Task: estimate the r2SCAN meta-GGA result for GaTa4Si (space group #97).
Answer: bulk elastic modulus 217 GPa

Q: What does r2SCAN+rVV10 give for BaAc2I8 (space group C2/m)?
A: The calculated Eg^dir (with SOC) is 2.86 eV.

Task: estimate the r2SCAN+U shifted to the HSE06 gap result for NiAsO2 (space group #1).
Answer: refractive index in the long-wavelength limit 2.46, high-frequency dielectric constant 6.04, refractive index n (λ = 589 nm) 3.33, static electronic birefringence 0.569, birefringence at a wavelength of 589 nm 2.136 and photon energy at which the direct absorption coefficient reaches 1 μm⁻¹ 2.17 eV

Q: What does r2SCAN meta-GGA give for InSc6P2Se3 (space group #12)?
A: The 3d-projected local density of states at the Fermi level per eV per scandium atom is 0.54, the 5s-projected local density of states at the Fermi level per eV per indium atom is 0.005, the 5p-projected local density of states at the Fermi level per eV per indium atom is 0.44, the 3p-projected local density of states at the Fermi level per eV per phosphorus atom is 0.048 and the 4p-projected local density of states at the Fermi level per eV per selenium atom is 0.069.